DFT results

We ran PBEsol on a 4-atom Pt cluster on monolayer MoTe2 (lowest form found, unreacted with the surface) (remark: the same calculation in r2SCAN+rVV10 missed its lab check; the program warned about an electronic state) and found that its average energy per atom needed to remove all atoms of the cluster from the surface to vacuum as free atoms is 4.54 eV.
When a 4-atom Mn cluster on Si(111), with one CH3 on each top Si atom (lowest form found, unreacted with the surface) is calculated with PBEsol (remark: the same calculation in r2SCAN+rVV10 missed its lab check; rests on an intact structure that is metastable against reacting with the surface; a cluster changed between flat and heaped in this method; its magnetic state differs between methods), the average energy per atom needed to remove all atoms of the cluster from the surface to vacuum as free atoms is 1.35 eV.